Calculated properties

crystal & system & method & remark & quadrupole coupling C_Q of ¹⁷O [MHz] \\
\hline
InGaZnO$_{4}$ with an amorphous structure & O atom (bonded to 1 In, 1 Ga and 1 Zn; 2.74 Å from the defect) at an O vacancy holding one H (charge -1; as H on metal; the missing O was bonded to 2 In and 1 Zn; nearest metals In at 2.0 Å, In at 2.1 Å, Zn at 2.4 Å, Ga at 2.8 Å and Ga at 2.9 Å) & LAK on r2SCAN geometries & such values missed their lab check; a learned potential made the glass; metals trap two of the electrons, and in HSE06 such forms are almost never as stable as charge +1 & 3.58 \\